Y2Rh2Zn in C2/c, (100) surface, 9.5 Å film by r²SCAN+rVV10 → γ_surf 1.60 J/m^2
argutite (germanium dioxide), tellurium substituting for oxygen, substituted fraction x = 1/32 by hybrid DFT (HSE06) → a-axis length 4.546 Å, lattice constant c 2.893 Å, mean dopant-site bond length (CN = 3) 2.426 Å, ΔV/V (per-atom volumes) 7.484 %
Hf3TiPt6Ni6 in Fmm2, no. 42 by DFT (r2SCAN) → Ti2Pt3Ni3–Hf2Pt3Ni3 mixing energy (Pmmm endmembers as reference) 5.499 meV/atom
Fe2ZnAl in P4/mmm by PBEsol+SOC → total magnetic moment per atom 1.04 Bohr magnetons per atom
Ba3VO5 in I4/mcm by DFT (PBEsol) → density of states within about 0.4 eV of the Fermi energy 0.345 states/eV per atom, spin polarization near the Fermi level 82.13 %, largest local magnetic moment (spin contribution) 0.655 Bohr magnetons
Au2ZnAt4 in P-42m, Cd substituting for Zn, 1 in 4 by PBEsol0 → calculated max. energy gap near E_F 1.602 eV, calculated HOMO-LUMO gap 1.602 eV
Ga2Si2O7 in C2/m, (110) surface, 14.5 Å film by DFT (r2SCAN) → ionisation energy 8.25 eV
Cd4SSe3 in Pmm2 by hybrid DFT (HSE06) → calculated max. energy gap near E_F 1.578 eV, calculated HOMO-LUMO gap 1.578 eV
YZrGe in P4/nmm by DFT (r2SCAN) → a-axis length 4.193 Å, lattice constant c 7.923 Å, theoretical density 6.025 g/cm^3, nearest-neighbor distance averaged over all atoms 2.984 Å, separation of the closest pair of atoms 2.955 Å
VRu3Si2 in P4/mmm, no. 123, neutral ruthenium antisite on the vanadium site, 24-atom host supercell by DFT (r2SCAN) (remark: doubtful: the result may have an error that comes from the set-up or the analysis) → average outward relaxation of the first-neighbor shell around the defect 0.015 Å
KMnVF6 in P312, no. 149 by DFT (r2SCAN) → largest local magnetic moment (spin contribution) 4.412 Bohr magnetons
Mn2Fe3Ni2(100) in C2/m, no. 12, 4.9 Å thin film by DFT (LDA) (remark: not the ground state) → vacuum work function 4.46 eV
RuRh, film, in (10-11) orientation,, approximately 9 Å in thickness, {20-21}-oriented in the parent hexagonal frame, platinum in place of the outermost rhodium by hybrid DFT (HSE06) → calculated electronic band gap 0.00 eV
Mn4Fe8CoNi in C2 by DFT (r2SCAN) → theoretical density 7.392 g/cm^3, nearest-neighbor distance averaged over all atoms 2.545 Å, a-axis length 4.592 Å, cell parameter along the b axis 17.94 Å, lattice constant c 4.590 Å, β (conventional cell) 111.3 deg
As2Se3 (arsenic triselenide) in P-3m1, no. 164, ultrathin sheet, 3-layer-thick film by rVV10 → average electron effective mass 0.09 m₀
TaVGe in P-62m by DFT (LDA) → density of states within about 0.4 eV of the Fermi energy 0.894 states/eV per atom, spin polarization near the Fermi level -6.37 %, largest local magnetic moment (spin contribution) 0.715 Bohr magnetons
Ca2PdAu, film, in (110) orientation,, t ≈ 10 Å, outermost Ca atoms replaced with Ba by DFT (PBEsol) → nearest-neighbor distance averaged over all atoms 2.998 Å, thickness t measured between outermost atomic centres 8.484 Å, substituent–host NN distance in the slab 3.158 Å
YTi3Pd12 in P4/mmm by optB88-vdW → density of states within about 0.4 eV of the Fermi energy 0.270 states/eV per atom
AgZn3InS5 in P1, Se substituting for S (site 2 of 10), 1 in 20 by DFT (LDA) (remark: doubtful: it includes the strain energy of another functional's geometry) → substitution energy E_sub 0.80 eV
TiWN2(11-20) in P3m1, no. 156, 4.6 Å thin film by hybrid DFT (HSE06) (remark: doubtful: it includes the strain energy of another functional's geometry) → γ_surf 1.26 J/m^2
MgY2Sc in P4mm, neutral Mg-on-Sc antisite, 32-atom cell by DFT (PBEsol) → density of states within about 0.4 eV of the Fermi energy 1.346 states/eV per atom
Cd5ZnS2Se4 in Cm, no. 8, neutral selenium antisite on the sulfur site (site 2 of 2), pure-element reservoirs, 36-atom supercell by DFT (PBEsol) → energy of formation 0.18 eV
PbSnTe2 in R-3m, no. 166 by DFT (LDA) → calculated direct gap E_g,dir 0.314 eV
Th3P4-type hafnium(IV) nitride, barium substituting for hafnium, substituted fraction x = 1/12 by DFT (LDA) (remark: doubtful: it includes the strain energy of another functional's geometry) → substitution energy E_sub 7.14 eV
Hf5Co2Sb in Fmmm, no. 69 by TM → density of states within about 0.4 eV of the Fermi energy 1.008 states/eV per atom
chalcopyrite MgSiP2 in I-42d, Y substituting for Mg, 1 in 10 by hybrid DFT (HSE06) (remark: doubtful) → net magnetic moment of the simulation cell (spin only) 0.000 Bohr magnetons, largest local magnetic moment (spin contribution) 0.000 Bohr magnetons
AuZn2Ga(110) in P4/mmm, no. 123, 7.4 Å thin film by r²SCAN+SOC → γ_surf 0.48 J/m^2
InCoF6 in R-3, Zn substituting for In, 1 in 4 by DFT (r2SCAN) → net magnetic moment of the simulation cell (spin only) 17 Bohr magnetons, largest local magnetic moment (spin contribution) 3.317 Bohr magnetons
Y3In3Ga2N8 in Pm, no. 6, neutral missing indium atom (site 3 of 3), 32-atom host supercell by DFT (r2SCAN) → average outward relaxation of the first-neighbor shell around the defect 0.239 Å, largest displacement of a host atom 0.277 Å
InAl3As3Sb in R3m, (11-20) surface, 4.2 Å film by DFT (r2SCAN) → conduction band minimum below the vacuum level 3.61 eV
Rb2PdF5 in P4/mmm, neutral F interstitial, 32-atom cell by TM (remark: doubtful: the average over energy may be far from the value at the Fermi level itself, and can even change the other way) → density of states within about 0.4 eV of the Fermi energy 0.216 states/eV per atom
Sr2Au3Ga4Bi in C222 by DFT (r2SCAN) → a-axis length 6.402 Å, cell parameter along the b axis 6.446 Å, lattice constant c 11.05 Å